When tetragonal Sr₂LaRuO₆ (strontium lanthanum ruthenium oxide) [P4/mmm] is calculated with PBEsol, the E_form is -2.15 eV/atom.